DFT results

Na1 O6 Sn2 Y1 (P4/mmm), same cell size and shape as NaLaSn2O6 by r²SCAN => mean NN distance 2.179 angstrom, mean bond length between the Y site and its 12 nearest neighbours 2.714 angstrom
As2 Sc3 Te1 (P63/mmc) by r²SCAN => density of electronic states g(E) within roughly 0.4 eV on either side of the Fermi level 0.308 states/eV per atom
As3 Be4 Na1 (P4/mmm) by BEEF-vdW => cell volume per atom 16.5 Å^3/atom
LaAu4Al3 (P4/mmm) by WC (remark: doubtful: it includes the strain energy of another functional's geometry) => formation energy -0.55 eV/atom